DFT results

r2SCAN on HSE06 geometries predicts that the Te–vacancy pair in Si (charge -1, spin 1/2, about Cs symmetry, nucleus: Si with 4 Si at 2.36 to 2.37 Å, 6.15 Å from the atom with the most spin, mean of 2 alike) (remark: the isotropic part lacks core polarization) has an isotropic hyperfine constant a(²⁹Si) of -11.0 MHz and an anisotropic ²⁹Si hyperfine constant b (A∥ = a + 2b) of -1.73 MHz.

r2SCAN+rVV10 gives the reaction Co(CO)3(NO) → Co(CO)2(NO)* + CO on a-Si3N4 with 4.3 NH2/nm² and 4.3 NH/nm² (supercell area of 1.16 nm²) (remark: its edge-sharing tetrahedra may be unusually reactive; one patch of a glass that a learned potential made; the slab has a lower form) a d(Co–N) of the new bond in the product of 2.08 Å.

rev-vdW-DF2 on r2SCAN+rVV10 geometries predicts that single Pd atom on freestanding monolayer h-BN with one B vacancy (remark: the same calculation in r2SCAN+rVV10 missed its lab check) has an E_bind at the most favourable binding site, free-atom reference, positive when bound of 5.83 eV, a transition-state energy relative to the isolated atom, for passage through the sheet of -4.29 eV, an energy change from an adatom on the pristine sheet to the most stable site of -4.73 eV and a saddle-point energy for permeation through the sheet, relative to an adatom on the pristine sheet of -3.18 eV.

r2SCAN+rVV10 predicts that monoclinic P21/c-phase HfO2 containing Zr on 75% of the cation sites, with the dopants filling one cation plane and then the adjacent one, normal to the polar phase's c axis (relaxed lattice, Zr24Hf8O64 simulation cell) has a mean Born charge of zirconium of 5.27 e, a mean Born charge of hafnium of 5.23 e and a mean Born charge of oxygen of -2.63 e.

r2SCAN+rVV10 predicts that the polar Pca2₁ phase of HfO2 with 6.25 cat.% Si ((001) film, -2% biaxial strain, one Hf30Si2O64 SQS, lowest-barrier unconstrained switching path found, 32 f.u.) (remark: not checked against measurements; the saddle is unconfirmed) has a ferroelectric switching barrier of 15.8 meV per formula unit.

r2SCAN+rVV10 gives the (110) surface of cubic (fluorite, Fm-3m) CeO2 (with water at a chemical potential of -1.0 eV from a free molecule's energy at 0 K, lowest termination found) (remark: this method missed its lab check) a surface energy of 1.30 J/m².

HSE06 (partly with r2SCAN force constants) + T-matrix and Boltzmann transport predicts that interstitial Fe in zinc-blende BN (defects of charge +2, ignoring scattering from mobile carriers) (remark: the same calculation in r2SCAN missed its lab check on dopants that give free carriers; the defect's scattering is probably a little low; rough, as it's largely extrapolated to long waves; from a small supercell, whose images affect the defect strongly; rough, as a distortion around the defect is nearly unstable) has a lattice thermal conductivity κL (300 K, 1e21 defects/cm³) of 42.5 W/m·K.

LDA gives rutile TiO2 with 1 Al for Ti and 1 interstitial H in 8 formula units (lowest arrangement found, (101) film clamped to the lattice of RuO2, space group P1, the ideal rutile cell's axes) (remark: not checked against measurements; for one orientation of the dopants; undoped rutile TiO2 comes out much too soft; includes local shifts around the defects) an avg. Ti polar shift ∥ a of 0.009 Å, a site-averaged Ti polar displacement δb of 0.021 Å, a mean polar off-centring of titanium along the c axis of 0.040 Å and an ionic dipole moment per unit volume from formal charges of 7.4 μC/cm².

transition-state theory on rev-vdW-DF2//r2SCAN+rVV10 predicts that the reaction SiCl4 → SiCl3* + Cl* (dissociative adsorption) on bare Ru(0001) (1.01 nm² cell) (remark: r2SCAN+rVV10 missed its lab check on barriers) has a log10 of the gas-surface reaction rate in s⁻¹ per free site at a reactant gas pressure of 1 Torr and 200 °C of 4.5, a log10 of the gas-surface reaction rate in s⁻¹ per free site at a reactant gas pressure of 1 Torr and 300 °C of 4.1, a log10 of the gas-surface reaction rate in s⁻¹ per free site at a reactant gas pressure of 1 Torr and 400 °C of 3.8, a log10 of the rate coefficient in s⁻¹ for crossing the barrier out of the adsorbed state at 100 °C of 9.7, a log10 of the rate coefficient in s⁻¹ for crossing the barrier out of the adsorbed state at 200 °C of 10.3 and a log10 of the rate coefficient in s⁻¹ for crossing the barrier out of the adsorbed state at 300 °C of 10.8.

LAK ΔSCF on r2SCAN geometries gives a Zn atom (neighbours O at 1.90 and 1.96 Å; H at 1.55 Å; nearest metal Zn at 2.98 Å; 1.55 Å from the defect) at an O vacancy holding two H (charge 0; as two H on metals; the missing O was bonded to 3 In and 1 Ga; nearest metals Ga at 1.9 Å, In at 2.3 Å, In at 2.4 Å, In at 2.8 Å and In at 3.6 Å) in InGaZnO4 in a low-density amorphous state at 5.53 g/cm³ (remark: not checked against measurements; a learned potential made the glass; includes a lasting rearrangement of the glass) a ΔBE(Zn 2p) relative to the Zn mean in the defect-free film of 0.48 eV.

HSE06 on r2SCAN+rVV10 geometries gives cubic rocksalt (B1) ZnO with 50% calcium substitution on the cation sublattice (relaxed lattice parameters and positions (zero stress), one Zn24Ca24O48 SQS, no configurational averaging) (remark: this method missed its lab check) a calculated band gap (counting any defect levels) of 3.8 eV.

ωB97M-V//r2SCAN+rVV10 predicts that the reaction Al* + 3 F* + Ga(NMe2)3(g) → Al vacancy + AlF2(NMe2)(g) + GaF(NMe2)2(g) at a top Al atom (originally bonded to 2 O and 2 F) on amorphous Al2O3 with 7.2 F per nm² (1.11 nm² cell) (remark: r2SCAN+rVV10 missed its lab check on which materials etch; one patch of a glass that a learned potential made; the surface is metastable, as it has a lower form) has an overall reaction energy, normalized per atom removed of 3.32 eV.